Simulation summary

[r2SCAN meta-GGA] cubic Laves phase NpFe2: imaginary part of the interband dielectric function at 0.5 eV = 57, imaginary part of the interband dielectric function at 0.75 eV = 45, imaginary part of the interband dielectric function at 1 eV = 48, imaginary part of the interband dielectric function at 1.25 eV = 49, imaginary part of the interband dielectric function at 1.5 eV = 44, imaginary part of the interband dielectric function at 2 eV = 30
[r²SCAN+rVV10] Ag8GeTe6 (space group P1, no. 1): energy above the hull (EAH) = 14 meV atom⁻¹, atomization energy per atom = 3.02 eV atom⁻¹, density ρ = 7.28 g/cm³, formation energy with SOC = -0.055 eV atom⁻¹; vs experiment: Ag8GeTe6 (F-43m): density 7.31 g/cm³ (theoretical density from X-ray cell); Ag8GeTe6 (γ, F-43m): formation enthalpy -221 kJ/mol (298 K, EMF)
[r²SCAN+rVV10] GeBr3Cl (space group Pmn21): electron effective mass along [100] = 1.0 mₑ, me* along c = 3.4 mₑ, b-axis electron effective mass = 13 mₑ
[r2SCAN meta-GGA] HfTiPd2 (space group P4/mmm): volume per atom = 16.7 Å³/atom
[r2SCAN meta-GGA] Ca4GaBi (space group C2/c, no. 15): density ρ = 3.66 g/cm³
[r2SCAN meta-GGA] CaRu2GaC (space group Cmcm, no. 63): Ca 3d PDOS at EF (states/eV/Ca atom) = 0.26, Ru 4d PDOS at EF (states/eV/Ru atom) = 1.09, Ga 4s PDOS at EF (states/eV/Ga atom) = 0.042, Ga 4p PDOS at EF (states/eV/Ga atom) = 0.35, C 2p PDOS at EF (states/eV/C atom) = 0.16
[r2SCAN meta-GGA] Cu2MnAlSe4 (space group I-42m, no. 121): Al–Se nearest-neighbor distance = 2.40 Å, Cu–Se nearest-neighbor distance = 2.41 Å, Mn–Se nearest-neighbor distance = 2.50 Å
[r2SCAN meta-GGA] CaRu2Ga2B (space group P4/mmm, no. 123): B0 = 135 GPa
[r2SCAN meta-GGA] VMnAl (space group I4mm, no. 107): average interband dielectric loss factor ε″ over the 800–2500 nm band = 22
[r2SCAN meta-GGA] bismuth tetratitanate (space group C2/c, no. 15): per-atom electron population of the occupied O(2p) states = 4.9, normalized first moment of the occupied O 2p projected density of states about the VBM = -2.53 eV
[r2SCAN meta-GGA] ZrPtAuIn (space group F-43m): density of states at the Fermi level = 0.44 per eV per atom
[r2SCAN meta-GGA] TiNb3Ge2C2 (space group P3m1, no. 156) (remark: metallic, and in good metals electrons carry most of the heat): κel at 300 K from the Wiedemann–Franz relation = 20 W/mK, Pugh's ductility index (B/G) = 2.22, longitudinal sound velocity = 6.48 km/s, transverse wave speed cT = 3.43 km/s, Debye-averaged speed of sound = 3.84 km/s, characteristic Debye temperature Θ = 473 K, minimal lattice thermal conductivity (k_min) = 1.3 W/mK